formula & system & functional & length of the new C-Al bond in the product [Å] \\
\hline
6-coordinate surface site on α-AlF$_3$(01$\bar{1}$2) & ligand transfer F* + Zn(C2H5)2 → C2H5* + ZnF(C2H5), which hands C2H5 to a top Al atom (originally bonded to 6 F), surface area of 1.92 nm² per cell & r2SCAN+rVV10 & 1.96 \\